{"formula": "SiCl adsorbed on the Ru(0001) surface", "xc": "optB88-vdW//rev-vdW-DF2", "remark": "the same calculation in rev-vdW-DF2 missed its lab check", "formation energy (against SiH4(g), HCl(g) and H2(g)) [eV]": -2.56}
{"formula": "O interstitial in amorphous InGaZnO4", "case": "at a site where it rests at charge 0 as a peroxide ion, with O bonded to Ga at 1.86 Å, Ga at 2.25 Å, and O bonded to Zn at 1.92 Å, Fermi level at the conduction band minimum, against ½O2", "xc": "DD-PBE0", "remark": "a learned potential made the glass; not checked against measurements, and a related check on crystals missed; one site in one model; includes a lasting rearrangement of the glass", "formation energy (charge 0) [eV]": 1.03, "formation energy (charge -2) [eV]": -2.33}
{"formula": "MoF adsorbed on Mo(110) precovered with 6.2 O per nm²", "case": "1.12 nm² cell", "xc": "optB88-vdW//rev-vdW-DF2", "remark": "the same calculation in rev-vdW-DF2 missed its lab check on clean surfaces", "formation energy (against Mo(s), HF(g) and H2(g)) [eV]": 0.25, "change in adsorption energy from the clean surface (positive if weaker) [eV]": 0.75}
{"formula": "RhCl(PF3) on N-precovered Rh(111) (6.0 N/nm²)", "case": "in-plane cell area 1.01 nm²", "xc": "RPBE//rev-vdW-DF2", "remark": "the same calculation in rev-vdW-DF2 missed its lab check on clean surfaces; the layer has a lower arrangement that the search missed", "formation energy (against Rh(s), HCl(g), HF(g), PH3(g) and H2(g)) [eV]": -1.57, "change in adsorption energy from the clean surface (positive if weaker) [eV]": 0.27}